* OV⁰ defect in cubic SiC at a strain of (+2, +2, −1)%: VASP (PBE, k-mesh) 0–0 transition energy 0.8962 eV, Huang-Rhys coupling constant S 0.915